First-principles data

| compound | theory | migration energy barrier [eV] |
|---|---|---|
| B hopping along Si¹⁺-Si³⁺-O at a Si(001)/SiO2 interface, model A (entry 6: Si-Si 2.38 Å, Si-O-Si 134°) with charge +1 | PET-MAD (a learned potential) | 1.81 |
| S hopping along Si⁰-Si²⁺-O at a Si(001)/SiO2 interface, model B (entry 58: Si-Si 2.36 Å, Si-O-Si 157°) at -1.5% strain | HSE06 | 3.25 |